We ran DFT-LDA on AuCu (Pm-3m) (-2.4% biaxial strain in the (001) plane) and found that its calculated bandgap energy is 0.00 eV. We ran PET-OMAD-S (machine-learned potential) on Cd1 P2 Rb2 Sr1 (P-4m2) and found that its lowest ω_opt(Γ) (< 0 if imaginary) is 54.88 cm-1. We ran r2SCAN meta-GGA on Ag1 Cu1 Mg1 S4 Si1 (I-4) and found that its calculated bandgap energy is 1.94 eV. We ran r2SCAN meta-GGA on Cr1 N4 Nb3 (R-3m) (using the Hf3CrN4 cell parameters) and found that its spin polarization near the Fermi level is 14.83 %. When Ta2Sn3Te10 (P-3m1) (+3% biaxial strain in the (0001) plane) is calculated with r2SCAN+D3(BJ), the atomic volume is 31.5 Å3/atom. We ran r2SCAN meta-GGA on O4 Sn1 Sr2 (P4_2/ncm) (uniaxial [001] strain of +1%) and found that its strong-absorption edge at α = 10 × 10⁴ cm⁻¹ is 4.764 eV, its 589 nm reflectivity is 10.24 %, its optical constant n at 589 nm is 1.941, its imaginary refractive index (589 nm) is 0.000, its optical constant n at 193 nm is 2.455 and its imaginary refractive index (193 nm) is 0.586. When Hf2TiGeO8 (Cmmm) is calculated with r2SCAN meta-GGA, the polycrystalline transverse sound velocity is 3.992 km/s and the Debye temperature (elastic) is 593.1 K. When Ag2TeI6 (R-3) is calculated with optB88-vdW, the hole eff. mass (directional harmonic avg.) is 0.984 m_0, the Voigt–Reuss–Hill shear modulus is 7.31 GPa, the modulus of elasticity (Hill average) is 19.25 GPa, the C11 is 32.99 GPa and the C12 is 14.87 GPa.